{"formula": "(benzene)(1,3-cyclohexadiene)ruthenium adsorbed on bare RuO2(110)", "case": "coverage 0.85 per nm², intact", "xc": "vdW-DF2", "remark": "partly dissociated, with a bond stretched by over 18%; at best metastable, as a reacted form is lower in r2SCAN+rVV10", "shortest bond from adsorbate Ru to surface O [Å]": 1.95}